First-principles data

| Crystal | Case | Method | Remark | Result |
|---|---|---|---|---|
| fluorinated α-Al2O3(0001), with 15.3 F per nm² | ligand transfer F* + GeCl4 → Cl* + GeFCl3, which hands Cl to a top Al atom (originally bonded to 3 O and 3 F), 1.37 nm² cell | HSE06-D3(BJ)//r2SCAN+rVV10 | not checked against measurements; a surface atom is also pulled from its site; the product has a lower form | reaction energy ΔE = E(separated products) − E(separated reactants) 2.87 eV; desorption energy (E_des) of the gas-phase product 0.73 eV |
| amorphous SiO2 with 4.1 OH per nm² | reaction O-H* + Hf(OtBu)4 → O-Hf(OtBu)3* + tBuOH (Hf(OtBu)4 = tetrakis(tert-butoxo)hafnium) at a full inhibitor layer of (dimethylamino)trimethylsilane (bound by SiMe3(NMe2) + H* → SiC3H9* + C2H7N; 2.8 per nm²), less one molecule per cell,, 1.45 nm² cell, gas at 10 Pa | transition-state theory on r2SCAN+rVV10 | not checked against measurements; one patch of a glass that a learned potential made; the slab has a lower form; with estimated vibrations | log10 of the desorption rate constant of the gaseous product in s⁻¹ at 250 °C 9.8; base-10 logarithm of the reactive sticking coefficient, 250 °C -7.5 |
| iPr-amd adsorbed on Ni/Si-terminated NiSi(111) | iPr-amd: N,N'-diisopropylacetamidinate | r2SCAN+rVV10//rev-vdW-DF2 | the same calculation in rev-vdW-DF2 missed its lab check | ΔEf (vs. CH4(g), NH3(g), H2(g)) 5.24 eV |
| wurtzite ZnO | at equilibrium lattice parameters | HSE06 on r2SCAN+rVV10 geometries | not checked against measurements; the wurtzite cell's phonons weren't tested | energy relative to the rock-salt phase -268.8 meV per formula unit |
| the gas-phase dissociative electron attachment e⁻ + BH2(OSiMe3) → BH2⁻ + OSiMe3 | - | CCSD(T)//ωB97X-D3(BJ) | not checked against measurements; a ground state's spin is unsure | thermochemical onset at 0 K 6.33 eV |
| 3C-SiC (F-43m) with Sb on 0.926% of the C sites (4.5×10²⁰ cm⁻³) | periodic array of neutral dopants, at the undoped r2SCAN lattice, no spin-orbit coupling | TASK on r2SCAN geometries | not checked against measurements | energy of the lowest split conduction-band-edge level in the doped crystal relative to the undoped edge -0.210 eV; spectral weight (split conduction band edge, lowest level) 32 %; ΔE of the second-lowest split CBM level (doped minus undoped) 0.012 eV; unfolded spectral weight of the second-lowest component of the split conduction band minimum 66 % |
| non-crystalline In–Ga–Zn oxide with [In]:[Ga]:[Zn] = 2:1:1 | Zn atom (bonded to 3 O and 1 H; to 4 O without the defect; 1.78 Å from the defect) at an O vacancy holding one H (charge +1; as H on metal; the missing O was bonded to 2 Ga and 1 Zn; nearest metals Ga at 1.9 Å, Zn at 1.9 Å, Ga at 2.4 Å, Ga at 2.4 Å and Ga at 3.4 Å) | r²SCAN | such values missed their lab check; a learned potential made the glass; the sign means little, as η is near 1 | ⁶⁷Zn C_Q -17.1 MHz; asymmetry parameter η of the electric field gradient tensor 0.97 |
| SnO2 (P42/mnm) doped on the Sn site at an atomic ratio Sb/(Sb + Sn) = 2.08% (5.7×10²⁰ cm⁻³) | periodic neutral impurities, r2SCAN lattice of the undoped host, spin-orbit coupling neglected | LAK on r2SCAN geometries | not checked against measurements | rigid-band Fermi level above the CBM of the pristine host at the same electron density 0.861 eV; density of states at EF with the host bands unperturbed and EF shifted to give the same electron concentration 1.2e+21 per eV per cm³ |
| elementary step AlBrI* + * → AlBr* + I* on Al3Ta(110) with Al termination | - | rev-vdW-DF2 | - | Al-I bond length in the transition state (breaking bond) 5.01 Å; imaginary frequency of the transition state (magnitude, rigid slab) 18 cm-1; transition-state net Bader charge of the adsorbate -0.65 e; zero-point vibrational energy correction to the forward reaction barrier -0.01 eV |
| adlayer of MeCp on Si-terminated PtSi(011) (axes b < a < c) | surface cell area 1.58 nm² | rev-vdW-DF2 | - | surface work function at 2.5 adsorbates/nm² 3.85 eV; Δq_Bader per adsorbate (mean, negative for electron gain) at 2.5 nm⁻² -1.18 e; surface work function at 3.2 adsorbates/nm² 3.83 eV; Δq_Bader per adsorbate (mean, negative for electron gain) at 3.2 nm⁻² -0.94 e; surface work function at 5.1 adsorbates/nm² 3.97 eV; Δq_Bader per adsorbate (mean, negative for electron gain) at 5.1 nm⁻² -0.61 e |
| a-InGaZnO4 (cooling rate 3 K/ps) | Zn atom (neighbours O at 1.93, 1.98 and 1.99 Å; nearest metal Ga at 2.99 Å; 2.12 Å from the defect) at an O vacancy (charge +1; the missing O was bonded to 1 In, 1 Ga and 2 Zn; nearest metals Ga at 1.8 Å, Zn at 2.1 Å, Zn at 2.5 Å, In at 2.6 Å and Ga at 3.5 Å) | LAK on r2SCAN geometries | a learned potential made the glass; it may ionize in a larger cell; this form is never the stable one in HSE06 | local s spin magnetization inside the PAW sphere 0.037 electrons; p-electron spin moment of the atom within its PAW sphere 0.038 electrons; atomic d spin population ρd within the PAW radius 0.010 electrons |
| ZrO2 (polar orthorhombic Pca2₁) doped with Sb on 6.25% of the cation sublattice and charge-balanced by vacancies on 1.56% of O sites | fully relaxed, one Zr30Sb2O63 special quasirandom structure (SQS), single-domain, x_1 along the long axis and x_3 along P, with P referenced to fluorite | r2SCAN+rVV10 | - | clamped-ion e33 0.66 C m⁻²; ionic contribution to the piezoelectric coefficient e33 -2.03 C m⁻²; elastic constant C33 without internal-strain relaxation 405 GPa |